Q: What does an independent-particle absorption spectrum (r²SCAN, shifted to HSE06's gap) give for KLiSi2O5 (P21) (gap: HSE06, wavelength: 589, thickness: 500)?
A: The calculated optical absorption edge minus bandgap is 0.21 eV, the difference in optical absorption threshold between polarizations is 0.77 eV, the α(589 nm) is 0.00 per μm, the photovoltaic efficiency limit for an absorber thickness of 500 nm is 0.0 %, the n(589 nm) is 1.54 and the optical birefringence at 589 nm is 0.016.
In experiments on KLiSi2O5 (phase not stated), the refractive index is 1.54 (at 589 nm, middle principal value).

Task: estimate the an independent-particle absorption spectrum (r²SCAN, shifted to G0W0's gap) result for Li2O4Rb2Sn (No. 2) (gap: G0W0, wavelength: 589, thickness: 500).
Answer: calculated optical absorption edge minus bandgap 0.12 eV, n(589 nm) 1.67 and optical birefringence at 589 nm 0.058

Q: What does an independent-particle absorption spectrum (r²SCAN, shifted to HSE06's gap) give for ordered Ga0.75Al1.25O3 (No. 146) (gap: HSE06, wavelength: 589, thickness: 500)?
A: The calculated optical absorption edge minus bandgap is 0.11 eV, the difference in optical absorption threshold between polarizations is 0.01 eV, the α(589 nm) is 0.00 per μm, the photovoltaic efficiency limit for an absorber thickness of 500 nm is 0.0 % and the ν_d is 72.6.

Task: estimate the an independent-particle absorption spectrum (r²SCAN, shifted to HSE06's gap) result for MgSiF6 (R-3) (gap: HSE06, wavelength: 157, thickness: 500).
Answer: calculated optical absorption edge minus bandgap 0.55 eV, difference in optical absorption threshold between polarizations 0.01 eV, α(157 nm) 0.00 per μm, photovoltaic efficiency limit for an absorber thickness of 500 nm 0.0 %, n(157 nm) 1.42 and optical birefringence at 157 nm 0.001